At the r2SCAN+rVV10 level, Nb_Mo in tetragonal calcium molybdate (CaMoO4) in I41/amd, no. 141 (1 in 6) shows an energy of substitution of 1.02 eV.
At the HSE level, the orthorhombic ordered In0.75Ga0.25P0.75Sb0.25 (010) surface in Amm2, no. 38 (16.7 Å film) shows a ⟨dNN⟩ of 2.501 Å, a distance between the top and bottom atomic planes of the slab of 16.82 Å and a minimum nearest-neighbour distance of 2.363 Å.
According to GGA-PBEsol, Ba2SiTe4 in P21/m has an atomic volume of 35.8 Å3/atom.
At the MS0 level, the rhombohedral NdTlSe2 (11-20) surface in R-3m, no. 166 (4.2 Å film) (remark: not the ground state) shows a largest local magnetic moment (spin contribution) of 2.615 μB.
At the GGA-PBEsol level, SrCu12 in C2/m shows an electronic DOS in a window of about ±0.4 eV centered on the Fermi energy of 0.328 states/eV per atom.
According to HSE, rhombohedral calcium nitride hydride (Ca2NH) in R-3m, no. 166 has an E_form of -0.79 eV per atom.
According to r2SCAN+rVV10, Pt_Ni (12-fold site) in tetragonal CeNi9Si2 in I41/amd, no. 141 (1 in 18) has an electronic DOS in a window of about ±0.4 eV centered on the Fermi energy of 1.120 states/eV per atom.
According to optB88-vdW, Cd_Al (13-fold site) in tetragonal TiFe2Al5 in I4/mmm, no. 139 (1 in 20) has an electronic DOS in a window of about ±0.4 eV centered on the Fermi energy of 0.741 states/eV per atom, a spin polarisation in the vicinity of the Fermi level of -55.51 %, a net μ_spin per cell of 15.14 μB and a largest local magnetic moment (spin contribution) of 2.001 μB.
At the r2SCAN+rVV10 level, Co_Ni in cubic NiSeS in P213, no. 198 (1 in 8) shows an energy of substitution of -0.18 eV.
At the r2SCAN+SOC level, Sc2Pd2Ga in Immm (remark: doubtful: it includes the strain energy of another functional's geometry) shows an E_form of -0.86 eV per atom.
At the TM level, Bi12As4SbS23 in Cm (remark: doubtful: the moment doesn't fit the electron count, so bands are partly filled on this k-mesh) shows a largest local magnetic moment (spin contribution) of 0.165 μB.
According to GGA-PBEsol, Pd_Ru in tetragonal La2RuNi3Si4 in P-4m2, no. 115 (1 in 4) has an electronic DOS in a window of about ±0.4 eV centered on the Fermi energy of 0.535 states/eV per atom.
At the r²SCAN level, Sb_Sn in hexagonal ordered Ge0.5SiSn0.5C in P63mc, no. 186 (1 in 8) shows an a of 3.506 Å, a unit-cell edge length c of 17.63 Å, a mean dopant-site bond length (CN = 4) of 2.170 Å and a volume change per atom of 0.396 %.
At the TM level, Hf_Zr (6-fold site) in trigonal ZrWC2 in P3, no. 143 (1 in 9) shows an electronic DOS in a window of about ±0.4 eV centered on the Fermi energy of 0.423 states/eV per atom.
According to GGA-PBEsol, Cd_Ga in tetragonal MgPd2Ga in P4/mmm, no. 123 (1 in 8) has an energy of substitution of 0.42 eV.
According to HSE, In_Zn (next to 6 Cu, 2 Pd and 4 Zn) in monoclinic PdCu5Zn6 in C2/m, no. 12 (1 in 18) (remark: doubtful: it relaxed to a cell whose proportions differ from the given one's by over 8%) has an electronic DOS in a window of about ±0.4 eV centered on the Fermi energy of 0.214 states/eV per atom.